Calculated properties

Compound	Symmetry	Theory	Remark	E_form [eV/atom]
ScIn2Te2S2	Cm, #8	PET-OMAD-S (machine-learned potential)	-	-0.8
rhombohedral BiAlO3	R3c	TM	-	-2.3
ordered Ga2.5Al0.5N2Sb	P3m1, #156	hybrid DFT (HSE06)	-	-0.3
MgTiAuPt	F-43m	OFR2	-	-0.7
lanthanum copper oxysulfide	Cmme, #67	vdW-DF2	-	-2.3
LiIn2BiS2	I-4m2, #119	DFT (PBEsol)	-	-0.5
Gd6TeO12	R-3, #148	DFT (r2SCAN)	-	-3.3
CaIrGe3	I4mm, #107	DFT (PBEsol)	-	-0.5
La2Co2NiPtAs4	C222, #21	DFT (r2SCAN)	doubtful	-0.8
Ti2Pt2PbSi	P-4m2, #115	hybrid DFT (HSE06)	-	-0.9
Y3Ru2In	P4/mmm, #123	BEEF-vdW	-	-0.4
ZnIn4As4S	R3m	optB88-vdW	doubtful: it includes the strain energy of another functional's geometry	-0.3
ZrTiSi	P-62m, #189	hybrid DFT (HSE06)	doubtful: it includes the strain energy of another functional's geometry	-0.9
Au3SnBiSb	Cmcm	DFT (PBEsol)	-	-0.1
TaNbAl	I4mm, #107	r2SCAN+SOC	-	-0.2
Mg2Zn3STe4	R3m	DFT (LDA)	-	-0.5
Li3HF2	C2/c, #15	DFT (PBEsol)	-	-2.1
SrPdZnGa	R3m, #160	TM	doubtful: it includes the strain energy of another functional's geometry	-0.5
In3Au3AlAs7	R3m, #160	MACE-MPA-0 (machine-learned potential)	-	0.0
AgCuAl2	P63mc	hybrid DFT (HSE06)	-	-0.1
ordered InAs0.2Sb0.8	Cm, #8	DFT (PBEsol)	-	-0.1
LiIrS2	P-3m1, #164	SevenNet-l3i5 (machine-learned potential)	-	-0.7
Na2Li2BaP2	R-3m, #166	DFT (r2SCAN)	-	-0.8
HfZr2Pt3Sn3	Amm2	DFT (PBEsol)	-	-0.8
Sr3Sc4O9	R-3, #148	hybrid DFT (HSE06)	-	-3.4
V3ZrS5Te3	P3m1	BEEF-vdW	-	-0.8
NaAg3ZrSe4	P-43m, #215	hybrid DFT (HSE06)	-	-0.9
Ti2WB6	R-3m, #166	AM05	-	-0.9
MnCoAl	P4/nmm, #129	hybrid DFT (HSE06)	doubtful	-0.2
LiSr2AsO	P4/mmm, #123	SCAN	-	-1.9
CaMgGe3	Pmn21, #31	hybrid DFT (HSE06)	doubtful: it includes the strain energy of another functional's geometry	-0.2
CdTl4Sb4Te	R3m, #160	DFT (PBEsol)	-	0.1